First-principles data

compound & symmetry & case & method & result \\
\hline
PtS & P42/mmc & +0.5% biaxial strain in the (100) plane & PET-OMAD-S (machine-learned potential) & lowest optical phonon at the zone centre (negative if imaginary) 104.2 cm⁻¹ \\
Hf2GaAl & Cmmm & - & LDA & formation energy -0.41 eV per atom \\
hcp Fe & P6_3/mmc, no. 194 & - & EAM (force field) & elastic constant C44 29.84 GPa \\
PbHgSSe & P3m1, no. 156 & - & PET-MAD-S 1.6 (machine-learned potential) & formation energy -0.35 eV per atom \\
CdCoF4 & I4_1/a, no. 88 & - & PBE+U & lattice constant a 5.314 Å; lattice constant c 11.00 Å \\
ordered Ga0.4Al0.6P0.8As0.2 & Imm2, no. 44 & - & MACE-MPA-0 (machine-learned potential) & lowest optical phonon at the zone centre (negative if imaginary) 79.78 cm⁻¹ \\
GeSc4Te7 & P-3m1, no. 164 & +0.8% (0001) biaxial strain & rev-vdW-DF2 & calculated smallest direct gap 0.991 eV \\
ordered Ge0.5Sn0.5O2 & P2_1/c, no. 14 & - & GGA-PBE & mean distance from the Sn site to its 6 nearest neighbours 2.076 Å \\